First-principles data

Within binary-encounter-Bethe (BEB) theory on G0W0 levels//ωB97X-D3(BJ), gaseous Ga(SH)3 (name: tris(sulfanyl)gallium) (remark: not checked against measurements) is found to have a rate coefficient for ionization by electron impact (Maxwell–Boltzmann distribution, k_BT_e = 2 eV) of 5.2e-16 m³/s, a rate coefficient for ionization by electron impact (Maxwell–Boltzmann distribution, k_BT_e = 3 eV) of 4.2e-15 m³/s, a rate coefficient for ionization by electron impact (Maxwell–Boltzmann distribution, k_BT_e = 5 eV) of 2.6e-14 m³/s and a rate coefficient for ionization by electron impact (Maxwell–Boltzmann distribution, k_BT_e = 10 eV) of 1.2e-13 m³/s. Within binary-encounter-Bethe (BEB) theory on G0W0 levels//ωB97X-D3(BJ), gaseous NCO (name: the neutral radical of the isocyanato ligand) (remark: not checked against measurements) is found to have a rate coefficient for ionization by electron impact (Maxwell–Boltzmann distribution, k_BT_e = 2 eV) of 2.8e-17 m³/s, a rate coefficient for ionization by electron impact (Maxwell–Boltzmann distribution, k_BT_e = 3 eV) of 3.5e-16 m³/s, a rate coefficient for ionization by electron impact (Maxwell–Boltzmann distribution, k_BT_e = 5 eV) of 3.3e-15 m³/s and a rate coefficient for ionization by electron impact (Maxwell–Boltzmann distribution, k_BT_e = 10 eV) of 2.2e-14 m³/s. Within binary-encounter-Bethe (BEB) theory on G0W0 levels//ωB97X-D3(BJ), gaseous AlF2(NH2) (name: amidodifluoroaluminium) (remark: not checked against measurements) is found to have a rate coefficient for ionization by electron impact (Maxwell–Boltzmann distribution, k_BT_e = 2 eV) of 7.3e-17 m³/s, a rate coefficient for ionization by electron impact (Maxwell–Boltzmann distribution, k_BT_e = 3 eV) of 7.5e-16 m³/s, a rate coefficient for ionization by electron impact (Maxwell–Boltzmann distribution, k_BT_e = 5 eV) of 6.1e-15 m³/s and a rate coefficient for ionization by electron impact (Maxwell–Boltzmann distribution, k_BT_e = 10 eV) of 3.9e-14 m³/s. Within binary-encounter-Bethe (BEB) theory on G0W0 levels//ωB97X-D3(BJ), gaseous Ni(C2H4)(CO)2 (name: dicarbonyl(ethylene)nickel) (remark: not checked against measurements) is found to have a rate coefficient for ionization by electron impact (Maxwell–Boltzmann distribution, k_BT_e = 2 eV) of 5.3e-16 m³/s, a rate coefficient for ionization by electron impact (Maxwell–Boltzmann distribution, k_BT_e = 3 eV) of 3.4e-15 m³/s, a rate coefficient for ionization by electron impact (Maxwell–Boltzmann distribution, k_BT_e = 5 eV) of 1.9e-14 m³/s and a rate coefficient for ionization by electron impact (Maxwell–Boltzmann distribution, k_BT_e = 10 eV) of 9.8e-14 m³/s. gaseous SiF3(OiPr) (name: trifluoro(isopropoxy)silane) was studied in binary-encounter-Bethe (BEB) theory on G0W0 levels//ωB97X-D3(BJ) (remark: not checked against measurements), where its rate coefficient for ionization by electron impact (Maxwell–Boltzmann distribution, k_BT_e = 2 eV) equals 9.2e-17 m³/s, its rate coefficient for ionization by electron impact (Maxwell–Boltzmann distribution, k_BT_e = 3 eV) equals 1.2e-15 m³/s, its rate coefficient for ionization by electron impact (Maxwell–Boltzmann distribution, k_BT_e = 5 eV) equals 1.1e-14 m³/s and its rate coefficient for ionization by electron impact (Maxwell–Boltzmann distribution, k_BT_e = 10 eV) equals 7.6e-14 m³/s. gaseous PtI2 (name: platinum diiodide) was studied in binary-encounter-Bethe (BEB) theory on Hartree-Fock orbitals with an ωB97M-V threshold (remark: not checked against measurements; its ionization threshold is unsure), where its rate coefficient for ionization by electron impact (Maxwell–Boltzmann distribution, k_BT_e = 2 eV) equals 6.1e-16 m³/s, its rate coefficient for ionization by electron impact (Maxwell–Boltzmann distribution, k_BT_e = 3 eV) equals 4.7e-15 m³/s and its rate coefficient for ionization by electron impact (Maxwell–Boltzmann distribution, k_BT_e = 5 eV) equals 2.8e-14 m³/s. Within binary-encounter-Bethe (BEB) theory on G0W0 levels//ωB97X-D3(BJ), gaseous CH2Cl2 (name: dichloromethane) (remark: not checked against measurements) is found to have a rate coefficient for ionization by electron impact (Maxwell–Boltzmann distribution, k_BT_e = 2 eV) of 1.6e-16 m³/s, a rate coefficient for ionization by electron impact (Maxwell–Boltzmann distribution, k_BT_e = 3 eV) of 1.6e-15 m³/s, a rate coefficient for ionization by electron impact (Maxwell–Boltzmann distribution, k_BT_e = 5 eV) of 1.2e-14 m³/s and a rate coefficient for ionization by electron impact (Maxwell–Boltzmann distribution, k_BT_e = 10 eV) of 6.4e-14 m³/s. Within binary-encounter-Bethe (BEB) theory on G0W0 levels//ωB97X-D3(BJ), gaseous MoCp(allyl) (name: (allyl)(cyclopentadienyl)molybdenum) (remark: not checked against measurements; a ground state's spin is unsure) is found to have a rate coefficient for ionization by electron impact (Maxwell–Boltzmann distribution, k_BT_e = 2 eV) of 2.5e-15 m³/s, a rate coefficient for ionization by electron impact (Maxwell–Boltzmann distribution, k_BT_e = 3 eV) of 1.3e-14 m³/s, a rate coefficient for ionization by electron impact (Maxwell–Boltzmann distribution, k_BT_e = 5 eV) of 5.8e-14 m³/s and a rate coefficient for ionization by electron impact (Maxwell–Boltzmann distribution, k_BT_e = 10 eV) of 2.4e-13 m³/s. gaseous AlCl2(OtBu) (name: (tert-butoxo)dichloroaluminium) was studied in binary-encounter-Bethe (BEB) theory on G0W0 levels//ωB97X-D3(BJ) (remark: not checked against measurements), where its rate coefficient for ionization by electron impact (Maxwell–Boltzmann distribution, k_BT_e = 2 eV) equals 3.1e-16 m³/s, its rate coefficient for ionization by electron impact (Maxwell–Boltzmann distribution, k_BT_e = 3 eV) equals 3.3e-15 m³/s, its rate coefficient for ionization by electron impact (Maxwell–Boltzmann distribution, k_BT_e = 5 eV) equals 2.5e-14 m³/s and its rate coefficient for ionization by electron impact (Maxwell–Boltzmann distribution, k_BT_e = 10 eV) equals 1.4e-13 m³/s. gaseous TiCl3(dmp) (name: trichloro(3-dimethylaminopropyl)titanium) was studied in binary-encounter-Bethe (BEB) theory on Hartree-Fock orbitals with an ωB97M-V threshold (remark: not checked against measurements), where its rate coefficient for ionization by electron impact (Maxwell–Boltzmann distribution, k_BT_e = 2 eV) equals 4.3e-16 m³/s, its rate coefficient for ionization by electron impact (Maxwell–Boltzmann distribution, k_BT_e = 3 eV) equals 4.1e-15 m³/s, its rate coefficient for ionization by electron impact (Maxwell–Boltzmann distribution, k_BT_e = 5 eV) equals 3e-14 m³/s and its rate coefficient for ionization by electron impact (Maxwell–Boltzmann distribution, k_BT_e = 10 eV) equals 1.7e-13 m³/s. Within binary-encounter-Bethe (BEB) theory on Hartree-Fock orbitals with an ωB97M-V threshold, gaseous YO(OH) (name: hydroxooxoyttrium) (remark: not checked against measurements) is found to have a rate coefficient for ionization by electron impact (Maxwell–Boltzmann distribution, k_BT_e = 2 eV) of 4.2e-16 m³/s, a rate coefficient for ionization by electron impact (Maxwell–Boltzmann distribution, k_BT_e = 3 eV) of 2.8e-15 m³/s and a rate coefficient for ionization by electron impact (Maxwell–Boltzmann distribution, k_BT_e = 5 eV) of 1.5e-14 m³/s. gaseous HfCl(OMe)3 (name: chlorotrimethoxohafnium) was studied in binary-encounter-Bethe (BEB) theory on Hartree-Fock orbitals with an ωB97M-V threshold (remark: not checked against measurements), where its rate coefficient for ionization by electron impact (Maxwell–Boltzmann distribution, k_BT_e = 2 eV) equals 2.6e-16 m³/s, its rate coefficient for ionization by electron impact (Maxwell–Boltzmann distribution, k_BT_e = 3 eV) equals 2.6e-15 m³/s and its rate coefficient for ionization by electron impact (Maxwell–Boltzmann distribution, k_BT_e = 5 eV) equals 2e-14 m³/s. gaseous HfBr(NMe2)2 (name: bromobis(dimethylamido)hafnium) was studied in binary-encounter-Bethe (BEB) theory on G0W0 levels//ωB97X-D3(BJ) (remark: not checked against measurements), where its rate coefficient for ionization by electron impact (Maxwell–Boltzmann distribution, k_BT_e = 2 eV) equals 1.8e-15 m³/s, its rate coefficient for ionization by electron impact (Maxwell–Boltzmann distribution, k_BT_e = 3 eV) equals 1e-14 m³/s, its rate coefficient for ionization by electron impact (Maxwell–Boltzmann distribution, k_BT_e = 5 eV) equals 4.9e-14 m³/s and its rate coefficient for ionization by electron impact (Maxwell–Boltzmann distribution, k_BT_e = 10 eV) equals 2.2e-13 m³/s. Within binary-encounter-Bethe (BEB) theory on G0W0 levels//ωB97X-D3(BJ), gaseous Ta(SiH3)Cl4 (name: tetrachloro(silyl)tantalum) (remark: not checked against measurements) is found to have a rate coefficient for ionization by electron impact (Maxwell–Boltzmann distribution, k_BT_e = 2 eV) of 4.8e-16 m³/s, a rate coefficient for ionization by electron impact (Maxwell–Boltzmann distribution, k_BT_e = 3 eV) of 4.5e-15 m³/s, a rate coefficient for ionization by electron impact (Maxwell–Boltzmann distribution, k_BT_e = 5 eV) of 3.2e-14 m³/s and a rate coefficient for ionization by electron impact (Maxwell–Boltzmann distribution, k_BT_e = 10 eV) of 1.7e-13 m³/s. Within binary-encounter-Bethe (BEB) theory on G0W0 levels//ωB97X-D3(BJ), gaseous InMeI2 (name: diiodo(methyl)indium) (remark: not checked against measurements) is found to have a rate coefficient for ionization by electron impact (Maxwell–Boltzmann distribution, k_BT_e = 2 eV) of 9.8e-16 m³/s, a rate coefficient for ionization by electron impact (Maxwell–Boltzmann distribution, k_BT_e = 3 eV) of 6.9e-15 m³/s, a rate coefficient for ionization by electron impact (Maxwell–Boltzmann distribution, k_BT_e = 5 eV) of 3.8e-14 m³/s and a rate coefficient for ionization by electron impact (Maxwell–Boltzmann distribution, k_BT_e = 10 eV) of 1.6e-13 m³/s. gaseous Si2Cl6 (name: hexachlorodisilane (HCDS)) was studied in binary-encounter-Bethe (BEB) theory on G0W0 levels//ωB97X-D3(BJ) (remark: not checked against measurements), where its rate coefficient for ionization by electron impact (Maxwell–Boltzmann distribution, k_BT_e = 2 eV) equals 3.6e-16 m³/s, its rate coefficient for ionization by electron impact (Maxwell–Boltzmann distribution, k_BT_e = 3 eV) equals 3.9e-15 m³/s, its rate coefficient for ionization by electron impact (Maxwell–Boltzmann distribution, k_BT_e = 5 eV) equals 3e-14 m³/s and its rate coefficient for ionization by electron impact (Maxwell–Boltzmann distribution, k_BT_e = 10 eV) equals 1.7e-13 m³/s. Within binary-encounter-Bethe (BEB) theory on G0W0 levels//ωB97X-D3(BJ), gaseous Fe(C4H6)(CO)3 (name: (butadiene)tricarbonyliron) (remark: not checked against measurements) is found to have a rate coefficient for ionization by electron impact (Maxwell–Boltzmann distribution, k_BT_e = 2 eV) of 6.6e-16 m³/s, a rate coefficient for ionization by electron impact (Maxwell–Boltzmann distribution, k_BT_e = 3 eV) of 4.5e-15 m³/s, a rate coefficient for ionization by electron impact (Maxwell–Boltzmann distribution, k_BT_e = 5 eV) of 2.7e-14 m³/s and a rate coefficient for ionization by electron impact (Maxwell–Boltzmann distribution, k_BT_e = 10 eV) of 1.4e-13 m³/s. Within binary-encounter-Bethe (BEB) theory on G0W0 levels//ωB97X-D3(BJ), gaseous PbMe4 (name: tetramethyllead) (remark: not checked against measurements; too low, as an outer core shell is left out) is found to have a rate coefficient for ionization by electron impact (Maxwell–Boltzmann distribution, k_BT_e = 2 eV) of 5.7e-16 m³/s, a rate coefficient for ionization by electron impact (Maxwell–Boltzmann distribution, k_BT_e = 3 eV) of 4.4e-15 m³/s, a rate coefficient for ionization by electron impact (Maxwell–Boltzmann distribution, k_BT_e = 5 eV) of 2.7e-14 m³/s and a rate coefficient for ionization by electron impact (Maxwell–Boltzmann distribution, k_BT_e = 10 eV) of 1.3e-13 m³/s. gaseous Mn(MeCp)(CO) (name: carbonyl(methylcyclopentadienyl)manganese) was studied in binary-encounter-Bethe (BEB) theory on G0W0 levels//ωB97X-D3(BJ) (remark: not checked against measurements), where its rate coefficient for ionization by electron impact (Maxwell–Boltzmann distribution, k_BT_e = 2 eV) equals 1.1e-15 m³/s, its rate coefficient for ionization by electron impact (Maxwell–Boltzmann distribution, k_BT_e = 3 eV) equals 6.4e-15 m³/s, its rate coefficient for ionization by electron impact (Maxwell–Boltzmann distribution, k_BT_e = 5 eV) equals 3.3e-14 m³/s and its rate coefficient for ionization by electron impact (Maxwell–Boltzmann distribution, k_BT_e = 10 eV) equals 1.6e-13 m³/s. Within binary-encounter-Bethe (BEB) theory on G0W0 levels//ωB97X-D3(BJ), gaseous Hf(vinyl)(OMe)3 (name: trimethoxo(vinyl)hafnium) (remark: not checked against measurements) is found to have a rate coefficient for ionization by electron impact (Maxwell–Boltzmann distribution, k_BT_e = 2 eV) of 6.7e-16 m³/s, a rate coefficient for ionization by electron impact (Maxwell–Boltzmann distribution, k_BT_e = 3 eV) of 5.3e-15 m³/s, a rate coefficient for ionization by electron impact (Maxwell–Boltzmann distribution, k_BT_e = 5 eV) of 3.3e-14 m³/s and a rate coefficient for ionization by electron impact (Maxwell–Boltzmann distribution, k_BT_e = 10 eV) of 1.7e-13 m³/s. Within binary-encounter-Bethe (BEB) theory on G0W0 levels//ωB97X-D3(BJ), gaseous Pd(OH)(dmap) (name: (1-dimethylamino-2-propoxo)(hydroxo)palladium) (remark: not checked against measurements) is found to have a rate coefficient for ionization by electron impact (Maxwell–Boltzmann distribution, k_BT_e = 2 eV) of 9.4e-16 m³/s, a rate coefficient for ionization by electron impact (Maxwell–Boltzmann distribution, k_BT_e = 3 eV) of 6.5e-15 m³/s, a rate coefficient for ionization by electron impact (Maxwell–Boltzmann distribution, k_BT_e = 5 eV) of 3.9e-14 m³/s and a rate coefficient for ionization by electron impact (Maxwell–Boltzmann distribution, k_BT_e = 10 eV) of 1.9e-13 m³/s. gaseous CdMe2 (name: dimethylcadmium) was studied in binary-encounter-Bethe (BEB) theory on G0W0 levels//ωB97X-D3(BJ) (remark: not checked against measurements), where its rate coefficient for ionization by electron impact (Maxwell–Boltzmann distribution, k_BT_e = 2 eV) equals 3.5e-16 m³/s, its rate coefficient for ionization by electron impact (Maxwell–Boltzmann distribution, k_BT_e = 3 eV) equals 2.6e-15 m³/s, its rate coefficient for ionization by electron impact (Maxwell–Boltzmann distribution, k_BT_e = 5 eV) equals 1.6e-14 m³/s and its rate coefficient for ionization by electron impact (Maxwell–Boltzmann distribution, k_BT_e = 10 eV) equals 8.2e-14 m³/s. gaseous Ru(allyl)(CO)2 (name: (allyl)dicarbonylruthenium) was studied in binary-encounter-Bethe (BEB) theory on G0W0 levels//ωB97X-D3(BJ) (remark: not checked against measurements), where its rate coefficient for ionization by electron impact (Maxwell–Boltzmann distribution, k_BT_e = 2 eV) equals 8.6e-16 m³/s, its rate coefficient for ionization by electron impact (Maxwell–Boltzmann distribution, k_BT_e = 3 eV) equals 5.6e-15 m³/s, its rate coefficient for ionization by electron impact (Maxwell–Boltzmann distribution, k_BT_e = 5 eV) equals 3.1e-14 m³/s and its rate coefficient for ionization by electron impact (Maxwell–Boltzmann distribution, k_BT_e = 10 eV) equals 1.5e-13 m³/s. Within binary-encounter-Bethe (BEB) theory on G0W0 levels//ωB97X-D3(BJ), gaseous TiCl3(OPh) (name: trichloro(phenoxo)titanium) (remark: not checked against measurements) is found to have a rate coefficient for ionization by electron impact (Maxwell–Boltzmann distribution, k_BT_e = 2 eV) of 6.4e-16 m³/s, a rate coefficient for ionization by electron impact (Maxwell–Boltzmann distribution, k_BT_e = 3 eV) of 5.5e-15 m³/s, a rate coefficient for ionization by electron impact (Maxwell–Boltzmann distribution, k_BT_e = 5 eV) of 3.7e-14 m³/s and a rate coefficient for ionization by electron impact (Maxwell–Boltzmann distribution, k_BT_e = 10 eV) of 2e-13 m³/s. gaseous AlFI2 (name: fluorodiiodoaluminium) was studied in binary-encounter-Bethe (BEB) theory on G0W0 levels//ωB97X-D3(BJ) (remark: not checked against measurements), where its rate coefficient for ionization by electron impact (Maxwell–Boltzmann distribution, k_BT_e = 2 eV) equals 5.3e-16 m³/s, its rate coefficient for ionization by electron impact (Maxwell–Boltzmann distribution, k_BT_e = 3 eV) equals 4.2e-15 m³/s, its rate coefficient for ionization by electron impact (Maxwell–Boltzmann distribution, k_BT_e = 5 eV) equals 2.5e-14 m³/s and its rate coefficient for ionization by electron impact (Maxwell–Boltzmann distribution, k_BT_e = 10 eV) equals 1.2e-13 m³/s. gaseous NEt (name: ethylnitrene) was studied in binary-encounter-Bethe (BEB) theory on G0W0 levels//ωB97X-D3(BJ) (remark: not checked against measurements), where its rate coefficient for ionization by electron impact (Maxwell–Boltzmann distribution, k_BT_e = 2 eV) equals 9.2e-17 m³/s, its rate coefficient for ionization by electron impact (Maxwell–Boltzmann distribution, k_BT_e = 3 eV) equals 9.6e-16 m³/s, its rate coefficient for ionization by electron impact (Maxwell–Boltzmann distribution, k_BT_e = 5 eV) equals 7.7e-15 m³/s and its rate coefficient for ionization by electron impact (Maxwell–Boltzmann distribution, k_BT_e = 10 eV) equals 4.6e-14 m³/s. gaseous SnH2(thf) (name: dihydrido(tetrahydrofuran)tin) was studied in binary-encounter-Bethe (BEB) theory on G0W0 levels//ωB97X-D3(BJ) (remark: not checked against measurements), where its rate coefficient for ionization by electron impact (Maxwell–Boltzmann distribution, k_BT_e = 2 eV) equals 1.2e-15 m³/s, its rate coefficient for ionization by electron impact (Maxwell–Boltzmann distribution, k_BT_e = 3 eV) equals 6.8e-15 m³/s, its rate coefficient for ionization by electron impact (Maxwell–Boltzmann distribution, k_BT_e = 5 eV) equals 3.4e-14 m³/s and its rate coefficient for ionization by electron impact (Maxwell–Boltzmann distribution, k_BT_e = 10 eV) equals 1.5e-13 m³/s. gaseous MoMeF5 (name: pentafluoro(methyl)molybdenum) was studied in binary-encounter-Bethe (BEB) theory on G0W0 levels//ωB97X-D3(BJ) (remark: not checked against measurements), where its rate coefficient for ionization by electron impact (Maxwell–Boltzmann distribution, k_BT_e = 2 eV) equals 5.4e-17 m³/s, its rate coefficient for ionization by electron impact (Maxwell–Boltzmann distribution, k_BT_e = 3 eV) equals 7.7e-16 m³/s, its rate coefficient for ionization by electron impact (Maxwell–Boltzmann distribution, k_BT_e = 5 eV) equals 8e-15 m³/s and its rate coefficient for ionization by electron impact (Maxwell–Boltzmann distribution, k_BT_e = 10 eV) equals 5.9e-14 m³/s. Within binary-encounter-Bethe (BEB) theory on G0W0 levels//ωB97X-D3(BJ), gaseous Hf(OMe)4(PMe3) (name: tetramethoxo(trimethylphosphine)hafnium) (remark: not checked against measurements) is found to have a rate coefficient for ionization by electron impact (Maxwell–Boltzmann distribution, k_BT_e = 2 eV) of 1.1e-15 m³/s, a rate coefficient for ionization by electron impact (Maxwell–Boltzmann distribution, k_BT_e = 3 eV) of 8.2e-15 m³/s, a rate coefficient for ionization by electron impact (Maxwell–Boltzmann distribution, k_BT_e = 5 eV) of 5.2e-14 m³/s and a rate coefficient for ionization by electron impact (Maxwell–Boltzmann distribution, k_BT_e = 10 eV) of 2.7e-13 m³/s. Within binary-encounter-Bethe (BEB) theory on G0W0 levels//ωB97X-D3(BJ), gaseous (CH2SiH2)3 (name: 1,3,5-trisilacyclohexane) (remark: not checked against measurements) is found to have a rate coefficient for ionization by electron impact (Maxwell–Boltzmann distribution, k_BT_e = 2 eV) of 4.7e-16 m³/s, a rate coefficient for ionization by electron impact (Maxwell–Boltzmann distribution, k_BT_e = 3 eV) of 4.3e-15 m³/s, a rate coefficient for ionization by electron impact (Maxwell–Boltzmann distribution, k_BT_e = 5 eV) of 3e-14 m³/s and a rate coefficient for ionization by electron impact (Maxwell–Boltzmann distribution, k_BT_e = 10 eV) of 1.6e-13 m³/s. Within binary-encounter-Bethe (BEB) theory on G0W0 levels//ωB97X-D3(BJ), gaseous MoBr3 (name: molybdenum tribromide) (remark: not checked against measurements) is found to have a rate coefficient for ionization by electron impact (Maxwell–Boltzmann distribution, k_BT_e = 2 eV) of 6.5e-16 m³/s, a rate coefficient for ionization by electron impact (Maxwell–Boltzmann distribution, k_BT_e = 3 eV) of 5.2e-15 m³/s, a rate coefficient for ionization by electron impact (Maxwell–Boltzmann distribution, k_BT_e = 5 eV) of 3.1e-14 m³/s and a rate coefficient for ionization by electron impact (Maxwell–Boltzmann distribution, k_BT_e = 10 eV) of 1.5e-13 m³/s. Within binary-encounter-Bethe (BEB) theory on G0W0 levels//ωB97X-D3(BJ), gaseous CaF (name: calcium monofluoride) (remark: not checked against measurements) is found to have a rate coefficient for ionization by electron impact (Maxwell–Boltzmann distribution, k_BT_e = 2 eV) of 2.2e-15 m³/s, a rate coefficient for ionization by electron impact (Maxwell–Boltzmann distribution, k_BT_e = 3 eV) of 7.9e-15 m³/s, a rate coefficient for ionization by electron impact (Maxwell–Boltzmann distribution, k_BT_e = 5 eV) of 2.5e-14 m³/s and a rate coefficient for ionization by electron impact (Maxwell–Boltzmann distribution, k_BT_e = 10 eV) of 6.9e-14 m³/s.